Computed values

Crystal, Symmetry, System, Functional, Mean atomic volume [Å3/atom]
NiPt, R-3m, +1.5% biaxial strain in the (10-10) plane, CHGNet 0.3.0 (machine-learned potential), 13.7
C₃Nb₅Ti, #157, -, r²SCAN+SOC, 13.9